Calculated properties

## ScSi/6H-SiC (0001) interface
r²SCAN with HSE06 band edges results
remark: this method failed its lab check
Φ$_{Bn}$: 0.90 eV
Φ$_{Bp}$: 2.01 eV

## Cu (111) on fluorite-type PbF$_{2}$ (111)
r²SCAN+rVV10 results
equilibrium interfacial distance d$_{0}$: 2.15 Å

## CaTiO3/PbGe0.5Ti0.5O3 heterostructure (substrate: PbGe0.5Ti0.5O3(001))
a dielectric-dependent hybrid with spin–orbit coupling results
remark: this method failed a lab check: barrier for electrons
conduction band step from CaTiO3 to PbGe0.5Ti0.5O3: 0.383 eV

## cubic TiN (100)/rhombohedral InSe (0001)
r²SCAN+rVV10 with HSE06 band edges results
remark: this method failed a lab check: a barrier's change between two metals on one substrate
Φ$_{Bn}$: -0.48 eV
Φ$_{Bp}$: 1.60 eV

## cubic CaSe (100)/orthorhombic Sr$_{2}$Nb$_{2}$O$_{7}$ (010)
r²SCAN+rVV10 with HSE06 band edges results
valence band step from Sr$_{2}$Nb$_{2}$O$_{7}$ to CaSe: 2.96 eV
conduction band step from Sr$_{2}$Nb$_{2}$O$_{7}$ to CaSe: 1.75 eV

## orthorhombic Ru$_{2}$Si (001)/cubic SrTiO$_{3}$ (110)
r²SCAN+rVV10 results
remark: this method failed a lab check: work of separation
work per unit area to separate the interface into two free surfaces: 1.79 J/m²

## tetragonal BaNb$_{4}$O$_{6}$ (001)/orthorhombic RuAs$_{2}$ (101)
r²SCAN+rVV10 results
minimum distance across the interface d$_{min}$: 2.49 Å
potential step due to the interface dipole: -1.00 eV

## PtSTe/W$_{0.5}$Mo$_{0.5}$S$_{2}$ bilayer
r²SCAN+rVV10 results
interlayer binding energy: 16.16 meV Å⁻²
interlayer distance d: 3.65 Å
interface dipole barrier: -0.112 eV

## Cu (111) on monoclinic tungsten trioxide-type WO$_{3}$ (001)
r²SCAN+rVV10 results
equilibrium interfacial distance d$_{0}$: 1.47 Å

## I4/mmm MoSi2(110) on P-3m1 Pd3P2S8(0001)
r²SCAN+rVV10 with HSE06 band edges results
remark: this method failed a lab check: a barrier's change between two metals on one substrate
Φ$_{Bn}$: 0.45 eV
Φ$_{Bp}$: 2.07 eV

## a-Tb$_{0.6}$Si$_{0.4}$O$_{1.7}$ on GaN
r²SCAN with hybrid band edges results
remark: a learned potential made the glass; this method failed a lab check: barrier for electrons; 4f levels left out
ΔE$_{c}$ (barrier for electrons): 2.473 eV

## C$_{49}$-TiSi$_{2}$/6H-SiC (000$\bar{1}$) interface
r²SCAN with HSE06 band edges results
remark: this method failed its lab check
Φ$_{Bn}$: 1.21 eV
Φ$_{Bp}$: 1.70 eV

## ScCo/6H-SiC (000$\bar{1}$) interface
DFT (r2SCAN) results
specific interface energy γ$_{i}$: 1.77 J/m²

## orthorhombic LaGaO$_{3}$ (110)/monoclinic Nb$_{2}$O$_{5}$ (100)
r²SCAN+rVV10 results
work per unit area to separate the interface into two free surfaces: 1.61 J/m²
minimum distance across the interface d$_{min}$: 2.11 Å
potential step due to the interface dipole: -2.12 eV

## cubic NbRuSb (110)/tetragonal CdZnTe$_{2}$ (100) [zincblende (110)]
r²SCAN+rVV10 results
work per unit area to separate the interface into two free surfaces: 1.83 J/m²
minimum distance across the interface d$_{min}$: 2.64 Å
potential step due to the interface dipole: 0.03 eV

## orthorhombic Al$_{4}$CO$_{4}$ (110)/trigonal CaSb$_{2}$O$_{6}$ (11$\bar{2}$0)
r²SCAN+rVV10 with HSE06 band edges results
valence band step from CaSb$_{2}$O$_{6}$ to Al$_{4}$CO$_{4}$: 1.66 eV
conduction band step from CaSb$_{2}$O$_{6}$ to Al$_{4}$CO$_{4}$: 2.06 eV

## Zr$_{3}$Si$_{2}$/CdZnTe$_{2}$ (001) interface
DFT (r2SCAN) results
specific interface energy γ$_{i}$: -0.09 J/m²

## Pm-3m MgAu(110) on P-4m2 InGaP2(112) [zincblende (110)]
r²SCAN+rVV10 results
minimum distance across the interface d$_{min}$: 2.50 Å
potential step due to the interface dipole: -0.46 eV

## HfGe$_{2}$/6H-SiC (000$\bar{1}$) interface
r²SCAN with HSE06 band edges results
remark: this method failed its lab check
Φ$_{Bn}$: 1.21 eV
Φ$_{Bp}$: 1.70 eV

## crystalline VWN$_{2}$/a-HfSiO$_{4}$, with 7 O/nm² at the interface
DFT (r2SCAN) results
remark: a learned potential made the glass
electrode work function (WF) after interface cleavage: 6.233 eV

## SiO$_{2}$(amorphous)/HfO$_{2}$(largely crystalline) with a layer of 50% Mo–50% Zr mixed oxide
DFT (r2SCAN) results
remark: a learned potential made the glass
threshold voltage shift: -0.153 V
thickness increment Δt: 3.552 Å
E$_{form}$ per cation w.r.t. crystalline oxide: 0.061 eV

## 4H SiC(10-10) on Pmmm KAuO2(011)
r²SCAN+rVV10 with HSE06 band edges results
valence band step from KAuO$_{2}$ to SiC: 0.94 eV
conduction band step from KAuO$_{2}$ to SiC: 1.19 eV

## Cu/ZnO (000$\bar{1}$) interface
DFT (r2SCAN) results
specific interface energy γ$_{i}$: 1.35 J/m²

## CaTiO$_{3}$/BiGa$_{0.5}$Al$_{0.5}$O$_{3}$ heterostructure (substrate: SrTiO$_{3}$(001))
a dielectric-dependent hybrid with spin–orbit coupling results
valence band step from BiGa0.5Al0.5O3 to CaTiO3: -0.767 eV
calculated band gap E$_{g}$ of CaTiO$_{3}$: 3.834 eV
calculated band gap E$_{g}$ of BiGa0.5Al0.5O3: 2.833 eV